formula	system	functional	remark	length of the shortest O-H···N H-bond, measured from the surface H atom to the acceptor [Å]	largest change in C-N bond length on adsorption [Å]
imidazole adsorbed on α-cristobalite SiO2(101) with 2.4 OSiMe3 and 2.4 OH per nm²	coverage 0.61 per nm², intact	r²SCAN+rVV10	one of several forms of this termination	1.72	-0.010